First-principles data

hydrogenated amorphous silicon, with 10% H (modelled as H12Si108), reaction Si-Si + CH3OH → Si-OCH3 + H-Si of one molecule with one Si-Si bond, mean over 3 typical bonds | rev-vdW-DF2 on r²SCAN+rVV10 geometries (remark: the same calculation in r2SCAN+rVV10 missed its lab check on reaction energies; a learned potential made the glass; some cells of the glass have a lower form; many such bonds gave no path; at some sites the attacked bond doesn't fully break; at some sites the search may have missed a lower form) | energy of the product minus that of the free molecule plus the empty glass 1.54 eV
Ti3SiC2 (P63/mmc), interstitial Pd | RPBE on r²SCAN geometries (remark: not checked against measurements) | dissolution energy of Pd, referenced to bulk Pd 0.48 eV